DFT results

Task: estimate the PET-OMat-S (machine-learned potential) result for tetragonal Sn2Mn2Y (space group #139) (remark: not the ground state).
Answer: E_f -0.2 eV per atom

Q: What does MS-B86bl give for ZnSnAs2 (space group Cm) (remark: doubtful: it includes the strain energy of another functional's geometry)?
A: The E_f is -0.1 eV per atom.
In the lab, ZnSnAs2 (I-42d) shows a formation enthalpy of -58.6 kJ/mol.

Q: What does rev-vdW-DF2 give for TaW3S5Te3 (space group P3m1)?
A: The E_f is -0.6 eV per atom.

Q: What does DFT-PBEsol give for rhombohedral barium hexafluorotitanate (BaTiF6) (space group #166)?
A: The E_f is -3.7 eV per atom.

Q: What does rSCAN give for rhombohedral SnPb3S3Se (space group #160)?
A: The E_f is -0.6 eV per atom.

Q: What does PET-OMat-S (machine-learned potential) give for LaTi2B2 (space group I4/mmm)?
A: The E_f is -0.1 eV per atom.

Task: estimate the SOGGA11 result for tetragonal PdSr2H4 (space group #139).
Answer: E_f -0.3 eV per atom

Q: What does DFT-r2SCAN give for RbNaRuF6 (space group P312)?
A: The E_f is -2.5 eV per atom.

Task: estimate the DFT-r2SCAN result for tetragonal RuNiLaSi2 (space group #129).
Answer: E_f -0.8 eV per atom

Q: What does DFT-r2SCAN give for TiHfMn4 (space group P-3m1) (remark: doubtful: it includes the strain energy of another functional's geometry)?
A: The E_f is 0.0 eV per atom.

Q: What does rev-vdW-DF2 give for monoclinic Ge2BiSe3 (space group #12)?
A: The E_f is -0.1 eV per atom.

Q: What does DFT-r2SCAN give for tetragonal MnTiCaP2 (space group #119) (remark: doubtful: it relaxed to a cell whose proportions differ from the given one's by over 8%)?
A: The E_f is -1.0 eV per atom.

Task: estimate the DFT-HSE06 result for rhombohedral PdPt2Ca3Sr (space group #160) (R3m order with 25% unlike pairs) (remark: doubtful: it includes the strain energy of another functional's geometry).
Answer: E_f -0.8 eV per atom

Q: What does rMS-RPBEl give for Co2AgCuAl6 (space group P3m1) (remark: doubtful: it includes the strain energy of another functional's geometry)?
A: The E_f is -0.3 eV per atom.

Q: What does DFT-PBEsol give for tetragonal ordered Hf0.8Zr0.2Mn (space group #123) (remark: doubtful: the cell isn't fully relaxed)?
A: The E_f is -0.1 eV per atom.

Q: What does DFT-r2SCAN give for rhombohedral YCaSeS (space group #160)?
A: The E_f is -2.3 eV per atom.